Task: estimate the r2SCAN+rVV10 result for SnY3Se6 (Cmc21).
Answer: volume 26 Å³ per atom

Task: estimate the r²SCAN result for Ca3ScTa3N8 (R-3m).
Answer: nearest neighbours (Ta–N) 2.10 Å, nearest neighbours (Sc–N) 2.18 Å and nearest neighbours (Ca–N) 2.42 Å

Task: estimate the r2SCAN+U result for Ta2WO6 (P42/mnm).
Answer: distance to the next valence band of its spin 0.69 eV

Task: estimate the r²SCAN result for NpCrLa2S6 (P21/c).
Answer: sizes of spin moments (with spin-orbit coupling, Cr) 2.90 μB, sizes of spin moments (with spin-orbit coupling, Np) 3.32 μB and net spin moment (with spin-orbit coupling) 6.87 μB per formula unit